Computed values

anatase TiO2 (space group I4_1/amd), Cu atom occupying a Ti lattice site (Cu_Ti), charge -1, spin 1, about D2d symmetry, nucleus: Ti with 6 O at 1.90 to 2.01 Å, 3.01 Å from the atom with the most spin, mean of 4 alike | DD-PBE0 on HSE06 geometries (remark: hardly checked against measurements for such a metal) | isotropic part of the ⁴⁷Ti hyperfine tensor 0.73 MHz | dipolar hyperfine constant T for ⁴⁷Ti (A∥ = a_iso + 2T) 0.19 MHz